{"formula": "ZnPdIr2Sc4", "sg": "R-3m", "xc": "DFT-r2SCAN", "stiffness coefficient c11 [GPa]": 212, "stiffness coefficient c12 [GPa]": 106, "stiffness coefficient c13 [GPa]": 96.3, "stiffness coefficient c33 [GPa]": 222, "stiffness coefficient c44 [GPa]": 44.6, "stiffness coefficient c14 [GPa]": -12.8}
{"formula": "Al3Zr5P", "sg": "P63/mcm", "xc": "DFT-r2SCAN", "stiffness coefficient c11 [GPa]": 229, "stiffness coefficient c12 [GPa]": 59.9, "stiffness coefficient c13 [GPa]": 69.5, "stiffness coefficient c33 [GPa]": 141, "stiffness coefficient c44 [GPa]": 58.4}
{"formula": "ferroelectric perovskite cadmium titanate", "sg": "Pna21", "xc": "DFT-r2SCAN", "stiffness coefficient c44 [GPa]": 90.8, "stiffness coefficient c55 [GPa]": 89.5, "stiffness coefficient c66 [GPa]": 70.9}
{"formula": "Al3Pt2NiZr2Hf", "sg": "Amm2", "xc": "DFT-r2SCAN", "stiffness coefficient c44 [GPa]": 84.4, "stiffness coefficient c55 [GPa]": 103, "stiffness coefficient c66 [GPa]": 107}
{"formula": "Al2CuRh", "sg": "Cmme", "xc": "DFT-r2SCAN", "stiffness coefficient c11 [GPa]": 349, "stiffness coefficient c12 [GPa]": 95.0, "stiffness coefficient c13 [GPa]": 84.3, "stiffness coefficient c22 [GPa]": 329, "stiffness coefficient c23 [GPa]": 99.3, "stiffness coefficient c33 [GPa]": 335}
{"formula": "Ga4NiMg", "sg": "Cmcm", "xc": "DFT-r2SCAN", "stiffness coefficient c11 [GPa]": 130, "stiffness coefficient c12 [GPa]": 44.2, "stiffness coefficient c13 [GPa]": 75.0, "stiffness coefficient c22 [GPa]": 173, "stiffness coefficient c23 [GPa]": 70.0, "stiffness coefficient c33 [GPa]": 103}
{"formula": "Sn4Ti8ON3", "sg": "P-3m1", "xc": "DFT-r2SCAN", "stiffness coefficient c11 [GPa]": 195, "stiffness coefficient c12 [GPa]": 62.5, "stiffness coefficient c13 [GPa]": 129, "stiffness coefficient c33 [GPa]": 240, "stiffness coefficient c44 [GPa]": 85.5, "stiffness coefficient c14 [GPa]": -2.9}
{"formula": "Sn2Ba8Sb", "sg": "C2/m", "xc": "DFT-r2SCAN", "stiffness coefficient c44 [GPa]": 13.8, "stiffness coefficient c55 [GPa]": 8.4, "stiffness coefficient c66 [GPa]": 13.9, "stiffness coefficient c15 [GPa]": -1.1, "stiffness coefficient c25 [GPa]": -1.1, "stiffness coefficient c35 [GPa]": -1.5}
{"formula": "YScO3", "sg": "P63/mmc", "xc": "DFT-r2SCAN", "stiffness coefficient c11 [GPa]": 268, "stiffness coefficient c12 [GPa]": 136, "stiffness coefficient c13 [GPa]": 112, "stiffness coefficient c33 [GPa]": 234, "stiffness coefficient c44 [GPa]": 88.9}
{"formula": "Y8Si11", "sg": "Imm2", "xc": "DFT-r2SCAN", "stiffness coefficient c11 [GPa]": 160, "stiffness coefficient c12 [GPa]": 67.5, "stiffness coefficient c13 [GPa]": 54.0, "stiffness coefficient c22 [GPa]": 183, "stiffness coefficient c23 [GPa]": 26.6, "stiffness coefficient c33 [GPa]": 180}
{"formula": "MnZn2Te3", "sg": "Cc", "xc": "r2SCAN+rVV10", "stiffness coefficient c44 [GPa]": 16.8, "stiffness coefficient c55 [GPa]": 17.0, "stiffness coefficient c66 [GPa]": 21.4, "stiffness coefficient c15 [GPa]": 6.6, "stiffness coefficient c25 [GPa]": -6.0, "stiffness coefficient c35 [GPa]": 0.2}
{"formula": "Ga2Pd3Ca2", "sg": "C2/m", "xc": "DFT-r2SCAN", "stiffness coefficient c11 [GPa]": 102, "stiffness coefficient c12 [GPa]": 57.2, "stiffness coefficient c13 [GPa]": 33.2, "stiffness coefficient c22 [GPa]": 98.3, "stiffness coefficient c23 [GPa]": 67.6, "stiffness coefficient c33 [GPa]": 143}